Calculated properties

crystal & space group & method & heat of formation [eV atom⁻¹] \\
\hline
BeCd$_{2}$STe$_{2}$ & Cm, no. 8 & DFT-r2SCAN & -0.6 \\
HfTi$_{2}$In & Pmmm, no. 47 & DFT-r2SCAN & -0.1 \\